{"formula": "ZnIn2SnP4", "sg": "I-42m, tetragonal", "xc": "DFT (r2SCAN)", "remark": "signs depend on the cell's orientation", "ionic contribution to the Pockels coefficient r63 [pm/V]": 0.68, "ionic contribution to the Pockels coefficient r41 [pm/V]": 0.70}
{"formula": "orthorhombic Naples yellow", "sg": "Ima2, orthorhombic", "xc": "DFT (r2SCAN)", "remark": "signs depend on the cell's orientation", "ionic contribution to the Pockels coefficient r23 [pm/V]": 1.87, "ionic contribution to the Pockels coefficient r33 [pm/V]": 1.69, "ionic contribution to the Pockels coefficient r42 [pm/V]": 0.71, "ionic contribution to the Pockels coefficient r13 [pm/V]": 0.61, "ionic contribution to the Pockels coefficient r51 [pm/V]": 0.42}
{"formula": "ThPtSn", "sg": "F-43m", "xc": "DFT (r2SCAN)", "remark": "signs depend on the cell's orientation", "ionic contribution to the Pockels coefficient r41 [pm/V]": -0.90}
{"formula": "ScInS3", "sg": "Cmc21", "xc": "r²SCAN and r²SCAN+rVV10", "remark": "signs depend on the cell's orientation", "ionic contribution to the Pockels coefficient r33 [pm/V]": 2.60, "ionic contribution to the Pockels coefficient r23 [pm/V]": -1.69, "ionic contribution to the Pockels coefficient r51 [pm/V]": -0.30, "ionic contribution to the Pockels coefficient r13 [pm/V]": 0.36, "ionic contribution to the Pockels coefficient r42 [pm/V]": -0.77}
{"formula": "LaTa7O19", "sg": "P-6c2", "xc": "DFT (r2SCAN)", "remark": "signs depend on the cell's orientation", "ionic contribution to the Pockels coefficient r22 [pm/V]": -0.46}
{"formula": "Ca2ZnAs2", "sg": "Cmc2_1, orthorhombic", "xc": "DFT (r2SCAN)", "remark": "signs depend on the cell's orientation", "ionic contribution to the Pockels coefficient r33 [pm/V]": -0.36, "ionic contribution to the Pockels coefficient r23 [pm/V]": 0.49, "ionic contribution to the Pockels coefficient r51 [pm/V]": -0.10, "ionic contribution to the Pockels coefficient r13 [pm/V]": 0.37, "ionic contribution to the Pockels coefficient r42 [pm/V]": -0.38}
{"formula": "Rb2S5", "sg": "P212121", "xc": "r²SCAN and r²SCAN+rVV10", "remark": "signs depend on the cell's orientation", "ionic contribution to the Pockels coefficient r41 [pm/V]": 0.86, "ionic contribution to the Pockels coefficient r52 [pm/V]": 0.36, "ionic contribution to the Pockels coefficient r63 [pm/V]": -0.13}
{"formula": "Hf3O3N2", "sg": "Cm", "xc": "DFT (r2SCAN)", "remark": "signs depend on the cell's orientation", "ionic contribution to the Pockels coefficient r62 [pm/V]": -1.30, "ionic contribution to the Pockels coefficient r53 [pm/V]": 1.17, "ionic contribution to the Pockels coefficient r21 [pm/V]": -0.87, "ionic contribution to the Pockels coefficient r11 [pm/V]": -0.91, "ionic contribution to the Pockels coefficient r31 [pm/V]": 0.41, "ionic contribution to the Pockels coefficient r23 [pm/V]": -0.72}